DFT results

PET-MAD-S 1.6 (machine-learned potential) gives hexagonal ordered Ba0.5Sr0.5ZrS3 (P-6m2) (pressurized to 1 GPa) a volume of 24.6 Å³ per atom.
PET-OMat-S (machine-learned potential) predicts that In4PAs3 (Amm2) (remark: without LO-TO splitting) has a highest phonon wavenumber at q = 0 (without LO–TO splitting) of 280 cm^-1.